crystal, symmetry, functional, shear modulus G [GPa], elastic modulus [GPa], transverse contraction ratio, crystal density [g/cc], bulk modulus −V(∂P/∂V) [GPa], universal elastic anisotropy (AU)
GaSc4GeC2, P-6m2, r2SCAN, 69.8, 170, 0.22, 4.24, 101, 0.15
ordered ScSb0.75As0.25, Cmmm, r2SCAN, 44.6, 112, 0.25, 5.32, 74.7, 0.73